compound & case & method & remark & result \\
\hline
non-crystalline InGaZnO$_4$ formed by cooling at 270 kelvin per picosecond & O atom (bonded to 1 Ga and 3 Zn; 2.64 Å from the defect) at an O vacancy holding one H (charge -1; as H on metal; the missing O was bonded to 1 In, 1 Ga and 2 Zn; nearest metals Zn at 1.8 Å, In at 2.0 Å, Ga at 2.2 Å, Zn at 2.3 Å and In at 3.4 Å) & DFT-r2SCAN & such values missed their lab check; a learned potential made the glass; it may ionize in a larger cell; metals trap two of the electrons, and in HSE06 such forms are almost never as stable as charge +1; includes a lasting rearrangement of the glass & C_Q(¹⁷O) -2.25 MHz; quadrupolar asymmetry parameter η$_Q$ 0.42 \\
amorphous form of Ga$_2$O$_3$ & O atom (bonded to 4 Ga at 1.94 to 2.30 Å), defect-free, quenched sample 1 & LAK on r2SCAN geometries & such values missed their lab check; a learned potential made the glass & C_Q(¹⁷O) -3.43 MHz \\
amorphous multicomponent oxide with In, Ga and Zn cations in a mole ratio of 2:3:1 & O atom (bonded to 1 In and 2 Ga; 2.84 Å from the defect) at an O vacancy holding one H (charge +1; as H on metal; the missing O was bonded to 2 In, 1 Ga and 1 Zn; nearest metals Ga at 1.8 Å, In at 2.1 Å, Zn at 2.5 Å, In at 2.5 Å and In at 3.6 Å) & DFT-r2SCAN & such values missed their lab check; a learned potential made the glass & C_Q(¹⁷O) 4.90 MHz; quadrupolar asymmetry parameter η$_Q$ 0.42 \\
amorphous indium-gallium oxide (3:1 In:Ga) & O atom (bonded to 2 In and 1 Ga at 1.89 to 2.19 Å), defect-free, quenched sample 4 & DFT-r2SCAN & such values missed their lab check; a learned potential made the glass & C_Q(¹⁷O) 2.57 MHz; quadrupolar asymmetry parameter η$_Q$ 0.29 \\
amorphous gallium-zinc oxide (5:1 Ga:Zn) & O atom (bonded to 3 Ga; 3.10 Å from the defect) at an O vacancy holding two H (charge 0; as two H on metals; the missing O was bonded to 3 Ga; nearest metals Ga at 1.6 Å, Ga at 2.0 Å, Ga at 2.1 Å, Ga at 3.5 Å and Ga at 3.5 Å) & DFT-r2SCAN & such values missed their lab check; a learned potential made the glass & C_Q(¹⁷O) 4.21 MHz; quadrupolar asymmetry parameter η$_Q$ 0.61 \\
amorphous multicomponent oxide with In, Ga and Zn cations in a mole ratio of 3:1:1 & O atom (bonded to 2 In and 1 Ga at 1.80 to 2.12 Å), defect-free, quenched sample 1 & LAK on r2SCAN geometries & such values missed their lab check; a learned potential made the glass & C_Q(¹⁷O) 4.78 MHz \\
amorphous In-Ga-Zn oxide (In:Ga:Zn = 5:1:6) & O atom (bonded to 1 In, 1 Ga and 1 Zn; 3.91 Å from the defect) at an O vacancy holding two H (charge +2; as one H on metal and a hydroxyl; the missing O was bonded to 2 In and 1 Ga; nearest metals Ga at 1.7 Å, In at 2.1 Å, Zn at 3.2 Å, In at 3.3 Å and Zn at 3.4 Å) & HSE06 on r2SCAN geometries & such values missed their lab check; a learned potential made the glass & C_Q(¹⁷O) -4.88 MHz \\
amorphous multicomponent oxide with In, Ga and Zn cations in a mole ratio of 10:1:1 & O atom (bonded to 3 In and 1 Zn; 2.98 Å from the defect) at interstitial H (charge -1; as H on metal; nearest metals Zn at 1.8 Å, In at 2.0 Å, In at 2.1 Å, Zn at 3.2 Å and In at 3.3 Å) & DFT-r2SCAN & such values missed their lab check; a learned potential made the glass; usually not the lowest form at this charge; the sign means little, as η is near 1 & C_Q(¹⁷O) -2.24 MHz; quadrupolar asymmetry parameter η$_Q$ 0.97 \\